* rhombohedral WTe$_3$Se$_8$ (R$\bar{3}$m): r2SCAN+rVV10 volume 27 Å³/atom
* VCo3Al2 (P4/mmm), +2.4% uniaxial strain along [001], other dimensions held: PBEsol+SOC net magnetic moment 0.4 μB/atom